First-principles data

r2SCAN+rVV10 with HSE06 band edges run on cubic SrF2(110)/tetragonal LaOBr(001) heterointerface, fit 2 finished: valence offset (film less substrate) = -1.32 eV, conduction offset (film less substrate) = 2.73 eV